Q: What does DFT-r2SCAN give for a (0 1 0) slab of Ru3Al2Si (Cmmm, no. 65)?
A: The work function is 4.7 eV.

Task: estimate the DFT-r2SCAN result for the (100) surface of BaCuGe (Pnma).
Answer: work function 3.3 eV

Q: What does DFT-r2SCAN give for a (1 7 0) slab of MgCuGa2 (Cmcm, no. 63)?
A: The work function is 3.9 eV.

Q: What does DFT-r2SCAN give for a (1 1 2) slab of TiRu4Si5 (P4/mmm, no. 123)?
A: The work function is 4.5 eV.

Task: estimate the DFT-r2SCAN result for a (01-15) slab of ScNi3 (R-3m, no. 166).
Answer: work function 4.0 eV

Q: What does DFT-r2SCAN give for a (10-10) slab of ScTi6Ru7 (R-3, no. 148)?
A: The work function is 4.1 eV.

Task: estimate the DFT-r2SCAN result for a (1 0 0) slab of Pd5Tl3 (Cmcm, no. 63).
Answer: work function 4.4 eV

Task: estimate the DFT-r2SCAN result for a (1 0 -2) slab of Ti6CN3 (P2_1/m, no. 11).
Answer: work function 4.4 eV

Q: What does DFT-r2SCAN give for a (0 0 1) slab of Nb5Ge3B (I4/mcm, no. 140)?
A: The work function is 3.9 eV.

Q: What does DFT-r2SCAN give for a (10-10) slab of Mg3BeGa5 (P-62m, no. 189)?
A: The work function is 4.1 eV.

Task: estimate the DFT-r2SCAN result for a (0001) slab of LuZn3As3 (P-3m1, no. 164).
Answer: work function 4.7 eV

Q: What does DFT-r2SCAN give for a (11-20) slab of Sc2TaRe3 (R-3m, no. 166)?
A: The work function is 4.0 eV.